At the RPBE-D3//r²SCAN+rVV10 level, AlHMe2 adsorbed on α-cristobalite SiO2(101) with 4.9 single silanols per nm² (molecularly adsorbed at 0.61 per nm²) (remark: the same calculation in r2SCAN+rVV10 missed its lab check; counts from the monomer, though the vapour can be largely dimers) shows an adsorption energy (negative if bound) of -1.06 eV.
According to rev-vdW-DF2//r²SCAN+rVV10, PH3 adsorbed on the clean, buckled-dimer Si(100)-p(2×2) surface (molecularly adsorbed at 0.85 per nm²) (remark: the same calculation in r2SCAN+rVV10 missed its lab check) has an adsorption energy (negative if bound) of -1.13 eV.